Crystal, Space group, Functional, ΔE_f [eV/atom]
ClO4Ta, #6, r2SCAN+rVV10, -1.65
Li2HgGeO4, I-42m, GGA-PBEsol, -1.59
Au3CsK2Sb2, #166, r2SCAN+rVV10, -0.54
PRh6Sc2, #225, r²SCAN, -0.86
H4SnTh2, #140, r²SCAN, -0.60
Ca2CeSi5, #38, r²SCAN, -0.52
K2O6SbTa, #225, r²SCAN, -2.34
AsI6P, #146, r2SCAN+rVV10, -0.10